* Co2Ni4P3 (Amm2): PET-OMat-S (machine-learned potential) (remark: doubtful: the cell and its end members may not have kept one structure) mixing enthalpy with respect to P-62m Ni2P and P-62m Co2P -1.716 meV/atom